First-principles data

| formula | case | functional | remark | number of orders of magnitude by which the uptake rate on bare Si exceeds that on SiOCH at 400 °C | number of orders of magnitude by which the uptake rate on bare Si exceeds that on SiOCH at 500 °C | number of orders of magnitude by which the uptake rate on bare Si exceeds that on SiOCH at 600 °C |
|---|---|---|---|---|---|---|
| bare Si(100), with buckled dimers (p(2×2)) versus methylated amorphous SiO2 (a model of SiOCH), with 2.8 Si-CH3 and 1.4 OH per nm² | initial uptake of PCl3 with no inhibitor, precursor partial pressure 10 Pa | transition-state theory on r2SCAN+rVV10 (no better than guessing on published processes) | this method missed its lab check on sticking probabilities; first steps on ideal surfaces, not a film's selectivity; one patch of a glass that a learned potential made; the slab may have a lower form; this approach missed its lab check on selectivity; uptake on bare Si may be too high | 11.9 | 10.9 | 10.1 |